Calculated properties

TiGe (space group P213), no spin
functional: DFT-r2SCAN
ρ_calc: 6.15 g/cc
E_coh per atom: 4.75 eV per atom
density of states at the Fermi level: 0.914 per eV per atom
experiment: TiGe (orthorhombic, Pmm2): density = 5.86 g/cm³